Mg3V2O8 (space group Cmce), Cu substituting for V, 1 in 4 by HSE06 → lattice constant a 6.078 Å, b lattice parameter 11.50 Å, c lattice constant 8.401 Å, average bond length at the dopant site (4 nearest neighbors) 1.868 Å, ΔV/V (per-atom volumes) 2.659 %
tetragonal ordered W0.75Mo0.25 (space group P4/mmm) by r2SCAN → lattice constant a 4.472 Å, c lattice constant 3.168 Å
orthorhombic TiRh2 (space group Cmmm) by r2SCAN → lattice constant a 3.843 Å, b lattice parameter 11.92 Å, c lattice constant 3.727 Å, crystallographic density D_x 9.868 g/cm^3, mean nearest-neighbour distance 2.639 Å, minimum nearest-neighbour distance 2.606 Å
tetragonal Zr2Pt9Sn (space group P4/mmm) by r2SCAN → lattice constant a 4.021 Å, c lattice constant 12.09 Å
cubic Ag3VTe4 (space group P-43m), bismuth incorporated on the tellurium sublattice, doped with 12.5% bismuth by r2SCAN → lattice constant a 6.407 Å, average bond length at the dopant site (4 nearest neighbors) 2.775 Å, ΔV/V (per-atom volumes) -0.097 %
cubic TiMo2Mn (space group F-43m), nickel incorporated on the manganese sublattice, 1 out of 8 by r2SCAN → lattice constant a 6.118 Å, average bond length at the dopant site (8 nearest neighbors) 2.682 Å, ΔV/V (per-atom volumes) 0.024 %
rhombohedral Sr4HfO6 (space group R-3c) by r2SCAN → lattice constant a 9.924 Å, c lattice constant 12.12 Å
rhombohedral Eu3Pt2 (space group R-3), strontium incorporated on the europium sublattice (10-fold site), 1 out of 18 by PBEsol → lattice constant a 8.845 Å, c lattice constant 17.05 Å, average bond length at the dopant site (10 nearest neighbors) 3.248 Å, ΔV/V (per-atom volumes) 0.664 %
trigonal ScZrSi (space group P31m) by r2SCAN → lattice constant a 7.358 Å, c lattice constant 3.769 Å
monoclinic Cu2HgGeS3Se (space group Cm) by r2SCAN → lattice constant a 7.896 Å, b lattice parameter 7.879 Å, c lattice constant 6.592 Å
monoclinic GaAlSSe2 (space group Cc) by HSE06 → lattice constant a 6.623 Å, b lattice parameter 11.69 Å, c lattice constant 6.672 Å, crystallographic density D_x 3.891 g/cm^3, mean nearest-neighbour distance 2.291 Å, interaxial angle β in the conventional cell 108.6 degrees
tetragonal In4P2AsSb (space group P-4m2) by HSE06 → lattice constant a 4.321 Å, c lattice constant 12.23 Å
kesterite-type CZTS, iodine incorporated on the sulfur sublattice, 1 out of 16 by r2SCAN → lattice constant a 5.462 Å, c lattice constant 10.97 Å, average bond length at the dopant site (4 nearest neighbors) 2.826 Å, ΔV/V (per-atom volumes) 3.173 %
tetragonal Zr6PtPd (space group I4/mmm) by r2SCAN → lattice constant a 4.715 Å, c lattice constant 14.87 Å, crystallographic density D_x 8.526 g/cm^3, mean nearest-neighbour distance 2.947 Å, minimum nearest-neighbour distance 2.889 Å
tetragonal Ti4TaN4 (space group I4/m), tungsten incorporated on the titanium sublattice, 1 out of 16 by r2SCAN → lattice constant a 6.692 Å, c lattice constant 4.272 Å, average bond length at the dopant site (5 nearest neighbors) 2.158 Å, ΔV/V (per-atom volumes) 0.023 %
trigonal TiSi3O8 (space group P3), nitrogen incorporated on the oxygen sublattice (site 3 of 4), 1 out of 24 by r2SCAN → lattice constant a 5.200 Å, c lattice constant 8.927 Å, average bond length at the dopant site (2 nearest neighbors) 1.795 Å, ΔV/V (per-atom volumes) 0.574 %
monoclinic Ti5Zn2Ga5 (space group C2/m), tantalum incorporated on the titanium sublattice (next to 6 Ga, 2 Ti and 4 Zn), doped with 10% tantalum by r2SCAN → lattice constant a 13.66 Å, b lattice parameter 4.081 Å, c lattice constant 8.511 Å, average bond length at the dopant site (12 nearest neighbors) 2.812 Å, ΔV/V (per-atom volumes) 0.204 %
monoclinic Ag3Zn3Al2 (space group C2/m) by r2SCAN → lattice constant a 12.16 Å, b lattice parameter 4.553 Å, c lattice constant 5.021 Å
rhombohedral CsCrSe2 (space group R-3m), antimony incorporated on the selenium sublattice, 1 out of 14 by r2SCAN → lattice constant a 3.942 Å, c lattice constant 24.04 Å, average bond length at the dopant site (3 nearest neighbors) 2.730 Å, ΔV/V (per-atom volumes) 2.029 %
hexagonal AuAg2 (space group P-62m), palladium incorporated on the gold sublattice (site 1 of 2), 1 out of 9 by r2SCAN → lattice constant a 8.041 Å, c lattice constant 2.809 Å, average bond length at the dopant site (11 nearest neighbors) 2.828 Å, ΔV/V (per-atom volumes) -0.655 %
orthorhombic Mg2Zn5O7 (space group Imm2), mercury incorporated on the zinc sublattice (site 1 of 3), 1 out of 10 by r2SCAN → lattice constant a 3.247 Å, b lattice parameter 22.80 Å, c lattice constant 4.591 Å, average bond length at the dopant site (4 nearest neighbors) 2.237 Å, ΔV/V (per-atom volumes) 2.847 %
tetragonal La4Si2Sb (space group I-42d), gallium incorporated on the silicon sublattice, 1 out of 8 by r2SCAN → lattice constant a 9.508 Å, c lattice constant 9.443 Å, average bond length at the dopant site (8 nearest neighbors) 3.287 Å, ΔV/V (per-atom volumes) 0.357 %
tetragonal Hf5Se4 (space group I4/m), iodine incorporated on the selenium sublattice, 1 out of 12 by r2SCAN → lattice constant a 10.46 Å, c lattice constant 3.517 Å, average bond length at the dopant site (6 nearest neighbors) 2.979 Å, ΔV/V (per-atom volumes) 0.968 %
triclinic SrAu10Al2 (space group P-1), palladium incorporated on the gold sublattice (next to 2 Al, 7 Au and 1 Sr), 1 out of 20 by r2SCAN → lattice constant a 5.518 Å, b lattice parameter 6.722 Å, c lattice constant 7.707 Å, average bond length at the dopant site (10 nearest neighbors) 2.916 Å, ΔV/V (per-atom volumes) -0.712 %